Formula  Space group  System  Functional  Remark  Result
HfO2 (amorphous, 6.7 surface F per nm²)  -  surface Hf atom (bonded to 3 O and 3 F, and to O of the adsorbate; 2.7 Å below the adsorbate-free surface's top heavy atom) beside intact adsorbed EtOH, θ = 0.84 nm⁻²  r2SCAN ΔSCF on r2SCAN+rVV10 geometries  its lab check passed, but had no case like this; one small patch, and a learned potential made the glass; the surface is metastable, as it has a lower form; a bond of the surface opens; less sure for a transition metal in a compound  XPS chemical shift of Hf 4f7/2 from the substrate component 0.68 eV; Hf 4f7/2 CLS in the initial-state approximation, relative to the substrate peak 0.46 eV; final-state contribution to the Hf 4f7/2 core-level shift relative to the substrate peak 0.22 eV
HfO4Zr  Pc, No. 7  Y_Hf-W_Hf pair, polar orthorhombic phase, Hf and Zr in alternate (001) planes, charge -1, spin 1, about C1 symmetry, nucleus: O with 1 W at 2.10 Å, 2 Zr at 2.17 to 2.25 Å and 1 Hf at 2.23 Å, 2.1 Å from the atom with the most spin  DD-PBE0 on HSE06 geometries  -  isotropic hyperfine parameter a for ¹⁷O 1.26 MHz; uniaxial hyperfine constant b of the oxygen-17 nucleus (A∥ = a + 2b) 1.94 MHz; ¹⁷O quadrupolar coupling constant CQ 1.54 MHz; N↑ − N↓ in the atom's Voronoi cell 0.062 electrons
layer of (100)-oriented o-Hf0.5Zr0.5O2 with an amorphous SiO2 underlayer  -  O vacancy (charge 0; 4.5 Å into the orthorhombic Hf0.5Zr0.5O2 from the interface; nearest its centre are Hf at 2.1 Å, Zr at 2.1 Å and Hf at 2.3 Å) in a stack  PBEsol on HSE06 geometries  atoms' shifts narrowly missed their lab check; one small model of the interface; the alloy is an ordered stand-in  defect-induced O 1s BE shift in the initial-state approximation (one atom, 3.5 Å from the defect center) 0.02 eV
3C-CSi  -  B_Si-B_Si pair, 3C polytype, charge -1, spin 1/2, about Cs symmetry, nucleus: Si with 4 C at 1.88 to 1.90 Å, 4.92 Å from the atom with the most spin, mean of 2 alike  HSE06  -  N↑ − N↓ in the atom's Voronoi cell 0.009 electrons; net s-electron spin within the atom's projector augmented-wave sphere 0.001 electrons; p-orbital spin population in the atom's PAW sphere 0.006 electrons; d-projected spin magnetization within the atom's PAW sphere 0.001 electrons
Si (001) (2×1 phase, H-capped elsewhere)  -  band of the bend of SiH bonded to three Si (2 modes per cell) at the reacting site after the step H2O(g) → OH* + H* (at the two atoms of one dimer (bare Si and bare Ge)), computational cell 2.4 nm² in area  r2SCAN+rVV10  the product may have lower forms  harmonic frequency ω of the band's lowest-frequency mode 614 cm⁻¹; highest harmonic normal-mode frequency within the band 626 cm⁻¹
Al(C2H5)3 adsorbed on Al-terminated γ-TiAl(110) precovered with 2.9 CH3CH(CH3)O per nm²  -  slab area 1.37 × 10⁻¹⁴ cm² per cell  RPBE//rev-vdW-DF2  the same calculation in rev-vdW-DF2 missed its lab check on clean surfaces; it may split as it lands  surface binding energy of the adsorbate, Eb (negative if bound) 1.11 eV
amorphous In-Ga-Zn-O (In:Ga:Zn = 2:1:2)  -  O atom (bonded to 2 In and 1 Ga at 1.88 to 2.20 Å), quenched sample no. 6, free of defects  LAK on r2SCAN geometries  such values missed their lab check; a learned potential made the glass  C_Q(¹⁷O) 3.79 MHz
half-monolayer (2×1) phase of O in triply coordinated sites on Mo(110)  -  In atom (in C2H6In; bonded to 2 C, and to 2 O of the surface) of the adsorbed product of the step InMe3 → InMe2* + Me*, θ = 0.89 nm⁻²  r2SCAN ΔSCF on r2SCAN+rVV10 geometries  its lab check passed, but had no case like this; its calibration, in a metal, may not carry over; the product may have lower forms  BE(In 3d5/2) relative to the Fermi edge with single-line experimental calibration 445.18 eV
gas-phase ion-pair formation e⁻ + BCl(NMe2)2 → BCl(NMe2)⁻ + NMe2⁺ (rearranged) + e⁻  -  -  PBE0-D3(BJ)//ωB97X-D3(BJ)  not checked against measurements  0 K thermochemical threshold energy 10.06 eV
O vacancy close to the o-HfO2(100)/a-SiO2 heterointerface  -  5.0 Å into the amorphous SiO2 from interface 1, total charge 0, reaction: Si-Si + H2 → Si-H + H-Si  HSE06  one path at one site in one model; may include a change elsewhere in the stack; not checked against measurements  energy of the initial state with respect to the neutral site plus free H2 0.04 eV; ΔETS vs. neutral site + H2(g) 2.15 eV; final-state energy, EFS, with the bare neutral site and H2 in the gas phase as the energy zero -0.66 eV
Si3H8/Si-terminated NbSi2(10-12) with an Cl precoverage of 9.1 nm⁻²  -  slab area 1.53 × 10⁻¹⁴ cm² per cell  r2SCAN+rVV10//rev-vdW-DF2  the same calculation in rev-vdW-DF2 missed its lab check on clean surfaces; the surface itself rearranges; an adsorbed state may be short-lived; it may split as it lands; the layer has a lower arrangement that the search missed; the search may have missed a lower arrangement of the layer; may include a further rebuilding of the surface  surface binding energy of the adsorbate, Eb (negative if bound) -0.48 eV
gaseous SiH2(NSi2H6)  -  name: (disilylamido)dihydridosilicon  binary-encounter-Bethe (BEB) theory on Hartree-Fock orbitals with an ωB97M-V threshold  this method missed its lab check  maximum of the total ionization cross section σ_ion(E) for electron collisions 13.8 Å²
aqueous reaction H15FSi10 (SMILES F[SiH]1[SiH]2[SiH2][SiH]3[SiH2][SiH]([SiH2]2)[SiH2][SiH]1[SiH2]3) + HOCl → HCl + H15FOSi10 (SMILES F[SiH]1O[SiH]2[SiH2][SiH]3[SiH2][SiH]([SiH2]2)[SiH2][SiH]1[SiH2]3)  -  un-ionized molecules at 1 M in pure water, without explicit solvation  ωB97M-V/C-PCM//B3LYP-D4  checked against only a few measurements  reaction Gibbs energy ΔrG at 25 °C -420.4 kJ mol⁻¹
fluorinated bixbyite In2O3(111), with 3.4 bridging F per nm²  -  recoil ejection of InF from the surface, kick along the outward normal to the group InF as a whole with ligands that it shared with its neighbours, which has 3 In-O, 2 In-F and 2 F-In bonds to the surface and whose In lies 1.50 Å below the highest atom, 1.78 nm² cell at 0 K  r2SCAN  -  mean Bader charge ⟨q_F⟩ of its bonding partners before the recoil -0.78 e; mean Bader charge ⟨q_In⟩ of its bonding partners before the recoil 1.96 e; mean Bader charge ⟨q_O⟩ of its bonding partners before the recoil -1.27 e
zinc-blende GeSi  F-43m, No. 216  point defect Co_Si, an ordered alloy, charge -2, spin 3/2, about Td symmetry, nucleus: Co with 4 Ge at 2.36 Å, part of the defect and with the most spin  PBEsol on HSE06 geometries  not checked against measurements  CQ(⁵⁹Co) 0.00 MHz
β-Ga2O3  C2/m  Li on Ga's site next to Zn on Ga's site, charge 0, spin 1/2, on the Ga site with 4 O at a mean 1.84 Å and the Ga site with 4 O at a mean 1.84 Å, about C1 symmetry, nucleus: O with 2 Ga at 1.85 to 1.96 Å and 1 Zn at 1.94 Å, 2.28 Å from the atom with the most spin  r2SCAN on HSE06 geometries  -  ¹⁷O quadrupolar coupling constant CQ 2.07 MHz; N↑ − N↓ in the atom's Voronoi cell 0.336 electrons
HfO2/SiO2 on Si0.75Ge0.25(001) strained to Si  -  Si atom (bonded to 1 O at 1.67 Å, 1 C at 1.86 Å, 1 Si at 2.32 Å and 1 Ge at 2.33 Å; bonded to the added C; 0.7 Å into the Si0.75Ge0.25 from the Si0.75Ge0.25/SiO2 interface at the channel's upper face) at a Si dangling bond (backed by one Ge, one O and one Si) with added CH3 (charge 0; 0.2 Å into the amorphous SiO2 from the Si0.75Ge0.25/SiO2 interface at the channel's upper face) in a stack  PBEsol ΔSCF on HSE06 geometries  atoms' shifts narrowly missed their lab check; one small model of the interface; the alloy is an ordered stand-in; the frozen core made Si's shifts 12% too large in test molecules  Si 2p CLS vs. the mean BE in the defect-free Si0.75Ge0.25 interior 0.81 eV; initial-state contribution to the Si 2p core-level shift relative to the mean line position inside defect-free Si0.75Ge0.25 0.23 eV; core-hole relaxation part of the Si 2p chemical shift with respect to the mean line inside the defect-free Si0.75Ge0.25 0.58 eV
c-ZrO2 (111) slab in vacuum (Fm-3m, 5 cation layers)  -  after adsorption of 1 HF per 45 Å² on each of the two surfaces  r2SCAN+rVV10  not checked against measurements; the film left that phase as it relaxed, and what it became depends on the search  eff. coordination no., cation layer 1 from the surface, avg. of both faces 6.0; eff. coordination no., cation layer 2 from the surface, avg. of both faces 6.8; eff. coordination no., cation layer 3 from the surface, avg. of both faces 6.9
one bromine atom introduced into the amorphous W2N structure  -  in one cell, at the most stable site, with nearby atoms W 2.47, W 2.57, W 2.72, N 2.81, W 3.11 Å away  r2SCAN  a most stable site has a host atom moved to another place, and a lower one may have been missed; a learned potential made the glass  Br vibrational frequency (frozen host, lowest of three modes) 146 cm⁻¹; rigid-host ν_vib(Br) for the middle of the three modes 151 cm⁻¹; highest of the three Br vibrational frequencies with host atoms fixed 238 cm⁻¹
amorphous gallium zinc oxide with an atomic Ga:Zn ratio of 1:1  -  Ga atom (bonded to 4 O; 3.76 Å from the defect) at interstitial H (charge -1; as a hydroxyl; nearest metals Zn at 2.5 Å, Ga at 2.6 Å, Ga at 2.6 Å, Zn at 2.7 Å and Zn at 2.9 Å)  HSE06 on r2SCAN geometries  such values missed their lab check; a learned potential made the glass; metals trap two of the electrons  C_Q(⁷¹Ga) -16.8 MHz
AsGa  -  V_As-Se_As pair, total magnetic moment 1 μB for q = +1 and 0 μB for q = 0  HSE06 + one-dimensional multiphonon theory  one charge is never the lowest (negative U); one vibration describes it poorly; such values missed their lab check badly, and real capture can be far faster  direct MPE hole capture cross section at 300 K (initial charge 0) 5.2e-15 cm²; direct MPE hole capture cross section at 150 K (initial charge 0) 5.5e-15 cm²; direct MPE hole capture cross section at 450 K (initial charge 0) 4.3e-15 cm²; nonradiative hole capture coefficient at 300 K, direct multiphonon emission, for a centre initially in charge state 0 8e-08 cm³/s; activation energy of the hole capture cross section near 300 K for charge state 0 -0.01 eV
amorphous In-Ga-Zn oxide (In:Ga:Zn = 10:1:1)  -  In atom (bonded to 6 O; 2.37 Å from the defect) at interstitial H (charge -1; as a hydroxyl; nearest metals In at 2.4 Å, In at 2.5 Å, In at 2.7 Å, In at 2.9 Å and Ga at 3.2 Å)  LAK on r2SCAN geometries  such values missed their lab check, which had only other elements; a learned potential made the glass; it may ionize in a larger cell; metals trap two of the electrons, and in HSE06 such forms are almost never as stable as charge +1; includes a lasting rearrangement of the glass  nuclear quadrupole interaction constant C_Q(¹¹⁵In) -116 MHz
OH-terminated anatase TiO2(001) (4.7 terminal OH nm⁻²)  -  surface O atom (bonded to Ti, and to Ti of the adsorbate; 0.3 Å above the adsorbate-free surface's top heavy atom) beside the adsorbed product of the step O-Ti(OtBu)3* + H2O → O-Ti(OH)(OtBu)2* + tBuOH (earlier: Ti(OtBu)4 binds at O-H and loses OtBu as tBuOH), θ = 0.78 nm⁻²  r2SCAN+rVV10  the real surface's full reconstruction is left out; the product may have lower forms  bonded O–Ti distance 1.79 angstrom; oxygen–titanium bond distance to the adsorbate 1.84 angstrom
single Ag adatom on the Hf(0001) surface  -  -  transition-state theory on RPBE with PBEsol's prefactor  the same calculation in r2SCAN+rVV10 missed its lab check on barriers; the slab's magnetism may be an artefact; only a scale, as the barrier is under 3 kT  per-path rate constant for hopping in the lowest-barrier direction at 250 °C 1.3e+11 s⁻¹; per-path rate constant for hopping in the lowest-barrier direction at 400 °C 2.2e+11 s⁻¹
zinc- and titanium-codoped wurtzite GaN, with 8.33% and 8.33% of cation sites occupied, respectively  -  ε = +2% (biaxial), (0001) film, Ga40Zn4Ti4N48 SQS supercell, collective wurtzite-to-wurtzite inversion via the layered-hexagonal geometry  r2SCAN+rVV10  this method missed its lab check; real films switch at far lower fields  Ec,int from the path's maximum slope, forward direction 29.8 MV/cm; backward intrinsic coercive field (maximum-slope estimate from the switching path) 29.3 MV/cm
a-Hf2Si2O5N2  -  reaction Hf-O + NH3 → Hf-NH2 + H-O of one molecule with one Hf-O bond, one representative bond, d(Hf–O) = 2.03 Å, attacked Hf bound to 5 O + 1 N, leaving O to 1 Si + 2 Hf, angles to the bond at O = 84°, 131°  r2SCAN on r2SCAN+rVV10 geometries  barely checked against measurements; a learned potential made the glass; other bonds change too; probably about 0.2 eV too low, to judge by coupled cluster on molecules; the search is unsure in glasses with a metal; includes the molecule's move from another atom, where it may react more easily; the attacked bond doesn't fully break  activation energy relative to the molecule's lowest-energy state next to the bond 1.72 eV
ZrB2  P6/mmm  Sb on Zr's site  r2SCAN  -  Bader charge on Sb 0.84 e; magnetic moment on the Sb atom 0 μB; defect relaxation volume 4.4 Å³; minimum Sb-B distance 2.61 angstrom; minimum Sb-Zr distance 3.15 angstrom
clean Ru(0001)  -  C atom (bonded to N and 3 C; one of 2 alike) of intact adsorbed SiH2(NHtBu)2, θ = 0.63 nm⁻²  RPBE ΔSCF on r2SCAN+rVV10 geometries  its lab check passed, but had no case like this; at best metastable, as a reacted form is lower  BE(C 1s) relative to the Fermi edge with single-line experimental calibration 285.83 eV
aqueous conversion of [Hf(C3H6NO3)(OH)3(H2O)] (distorted octahedral, singlet, ligand bound by 1 alcohol O and 1 carboxyl O, protonated at amine N) to [Hf(C3H7NO3)(OH)4(H2O)] (octahedral, singlet, ligand bound by 1 carboxyl O, protonated at alcohol O and amine N)  -  balanced by liquid water; ligand, in any protonation state: L-serinate  PBE0-D3(BJ)/SMD//B3LYP-D4 with no outer waters  not checked against measurements  standard-state Gibbs free energy change (25 °C) 12.6 kJ mol⁻¹
Ta2C  P-3m1  dissolved Be, rich limits set by the pure elements or spontaneous vacancies, ignoring other compounds  PBEsol on r2SCAN geometries  not checked against measurements  equilibrium interstitial diffusion activation energy Q in the Ta-rich limit, measured from its lowest-energy site 3.41 eV; equilibrium interstitial diffusion activation energy Q in the C-rich limit, measured from its lowest-energy site 3.33 eV
tantalum (110) surface, bare before adsorption, with 9.8 × 10¹⁴ O atoms/cm² adsorbed  -  periodic surface cell, 0.92 nm² in area  RPBE//r2SCAN+rVV10  r2SCAN+rVV10 missed its lab check on level shifts  vacuum level relative to the Fermi level 4.47 eV; shift in work function (ΔΦ) caused by the surface modification -0.17 eV
(100) face of ZnCl2 in the δ phase  -  ligand transfer Cl* + Hacac → acac* + HCl, which hands acac to a top Zn atom (originally bonded to 4 Cl), periodic surface cell, 1.82 nm² in area  r2SCAN+rVV10  the product has a lower form  length of the O–Zn bond formed in the reaction, in the product geometry 1.98 angstrom